Calculations on a free-standing 2D crystal of ZrHf2S6 with HSE yield an ionization potential (IP) of 6.90 eV. Calculations on a KInS2(11-20) slab (R-3m, rhombohedral) (slab thickness = 5.8 Å) with GGA-PBEsol yield a surface energy σ of 0.42 J/m2. With DFT-LDA, we obtain for a GaAl2P3(100) slab (I-4m2, tetragonal) (slab thickness = 5.8 Å) a CBM depth below vacuum of 5.27 eV. Calculations on Mg2CuAg3 (R-3m, rhombohedral) with EAM (force field) yield a shear modulus (VRH average) of 27.93 GPa, a Young's modulus E in the Hill approximation of 75.05 GPa, a highest phonon frequency at q = 0 for the cell used in the calculation of 243.5 cm^-1, a Hill-averaged Poisson ratio of 0.344, a polycrystalline longitudinal elastic wave velocity vl of 4.243 km/s and a vt (polycrystal) of 2.072 km/s. Calculations on a substitutional potassium impurity at the barium site (KBa) in Ba2SrSi6 (P-1, triclinic) (1/8 substitution) with GGA-PBE (remark: doubtful: it includes the strain energy of another functional's geometry) yield a substitution energy E_sub of 1.34 eV. Calculations on a HfNi2Si2(100) slab (I4/mmm, tetragonal) (slab thickness = 3.7 Å) with GGA-PBEsol yield a surface energy σ of 2.30 J/m2. Calculations on a substitutional phosphorus impurity at the sulfur site (PS) (next to 2 Sn and 1 Zr) in ZrSnS4 (P2/m, monoclinic) (x_P = 6.25%) with PBE+D3(BJ) yield a theoretical energy of the lowest unoccupied state relative to the highest occupied state of 0.000 eV. Calculations on a free-standing 2D crystal of ZrSSe (P3m1, trigonal) (3-layer) with DFT-LDA (remark: doubtful) yield an ionization potential (IP) of 5.99 eV. Calculations on a TlBiSeTe(11-20) slab (R3m, rhombohedral) (slab thickness = 4.3 Å) with HSEsol yield an ionization potential (IP) of 5.16 eV. With HSE06@PBE, we obtain for a Cd2ZnS2Se(100) slab (I-4m2, tetragonal) (slab thickness = 4.1 Å) a CBM depth below vacuum of 3.42 eV. Calculations on Bi substituting for Se (site 1 of 2) in Zn3S2Se (P3m1) (1 in 8) with PET-OMat-S (machine-learned potential) yield a substitution energy E_sub of 2.96 eV. Calculations on a neutral vacancy on the titanium sublattice (VTi) (site 3 of 3) in HfTi2N3 (P-3m1, trigonal) (48-atom supercell) with GGA-PBEsol yield a DOS near EF (about ±0.4 eV) of 0.370 states/eV per atom. Calculations on a substitutional hafnium impurity at the zirconium site (HfZr) in ZrAl3 (C2/m, monoclinic) (1/8 substitution) with SevenNet-0 (machine-learned potential) yield a substitution energy E_sub of 0.33 eV. With rSCAN, we obtain for delta-Pd2Al3 (P-3m1, trigonal) a DOS near EF (about ±0.4 eV) of 0.226 states/eV per atom. Calculations on a substitutional chlorine impurity at the sulfur site (ClS) in TiSSe (P-3m1, trigonal) (1/8 substitution) with r2SCAN+D3(BJ) yield a substitution energy E_sub of -0.54 eV. With r²SCAN, we obtain for a neutral nitrogen antisite on the carbon site (NC) in Nb3MoCN2 (I4mm, tetragonal) (35-atom supercell) a mean outward displacement of first-shell atoms from the defect site of 0.032 Å and a maximum host-atom displacement Δr_max of 0.250 Å. Calculations on PdPtSn8 (C222, orthorhombic) with PET-OMat-S (machine-learned potential) yield a shear modulus (VRH average) of 20.92 GPa, a Young's modulus E in the Hill approximation of 55.09 GPa, a highest phonon frequency at q = 0 for the cell used in the calculation of 151.9 cm^-1, a ΔE_mix vs. Ccce PtSn4 and Ccce PdSn4 of 1.026 meV per atom, a Hill-averaged Poisson ratio of 0.317 and a polycrystalline longitudinal elastic wave velocity vl of 3.055 km/s. With r²SCAN, we obtain for CuPt-ordered Ga2PAs (R3m) a lattice parameter a of 3.930 Å and a cell parameter along the c axis of 19.26 Å. With PBE+rVV10L, we obtain for WNbSe2Te2 (P3m1) a DOS near EF (about ±0.4 eV) of 0.470 states/eV per atom. Calculations on wurtzite CdSe with r²SCAN (remark: doubtful: it includes the strain energy of another functional's geometry) yield a formation energy of -0.76 eV/atom. In experiments on it, the formation enthalpy is -144.8 kJ/mol. Calculations on a GaAl2N3(11-20) slab (P3m1, trigonal) (slab thickness = 6.2 Å) with HSE06@PBE yield an ionization potential (IP) of 6.64 eV. Calculations on a Fe4Ni(100) slab (C2/m, monoclinic) (slab thickness = 11.5 Å) with MACE-MPA-0 (machine-learned potential) yield a surface energy σ of 2.75 J/m2. Calculations on a neutral vacancy on the nitrogen sublattice (VN) (next to 3 Ge) in Ge3Si3N8 (R3, rhombohedral) (28-atom supercell, referenced to the pure elements) with GGA-PBEsol (remark: doubtful) yield a formation energy of 2.63 eV. Calculations on S substituting for Sb in Na9Sb2P (C2/m) (1 in 4) with SevenNet-l3i5 (machine-learned potential) yield a substitution energy E_sub of -1.12 eV.